Crystal  System  Functional  Remark  Result
(110) face of tungsten, initially clean, with 14.2 F per nm² added  one impact of a neutral 15 eV Ar atom, incident along the normal, aimed at a point 0.1 Å from the middle of the widest gap between the top atoms, on a line that passes 1.92 Å from F 1.6 Å above the top and 1.74 Å from F 1.2 Å above the top, slab at 0 K, depths below the host's highest atom, negative above it  r2SCAN molecular dynamics  one trajectory, not a mean  kinetic energy of the slab (at 1.3 fs) 0.00 eV; kinetic energy of the slab (at 8.9 fs) 0.00 eV; kinetic energy of the slab (at 16.6 fs) 0.02 eV; kinetic energy of the slab (at 24.4 fs) 0.42 eV; kinetic energy of the slab (at 35 fs) 2.78 eV; kinetic energy of the slab (at 41.5 fs) 3.73 eV
Cl-exchanged β-Si<sub>3</sub>N<sub>4</sub>(0001) (6.0 NH<sub>2</sub> and 6.0 NH per nm², 6.0 NH<sub>2</sub>→Cl exchanges per nm²)  one impact of a neutral 25 eV Ar atom, normal incidence at 0 K, aimed 0.1 Å off the highest Si, the path missing an Cl 1.7 Å above the top by 1.00 Å and an Si 0.1 Å below the top by 0.10 Å, z measured downward from the host's highest atom, negative above it  r2SCAN molecular dynamics  one trajectory, not a mean  kinetic energy of the slab (at 1.2 fs) 0.00 eV; kinetic energy of the slab (at 7.1 fs) 0.00 eV; kinetic energy of the slab (at 13 fs) 0.01 eV; kinetic energy of the slab (at 19 fs) 0.49 eV; kinetic energy of the slab (at 24.2 fs) 3.61 eV; kinetic energy of the slab (at 27.1 fs) 6.86 eV